[WC] HfRu₂B₂ (hafnium ruthenium boride) in I4/mmm, pressurized to 12 GPa: density of states within about 0.2 eV of the Fermi level = 0.582 states/eV per atom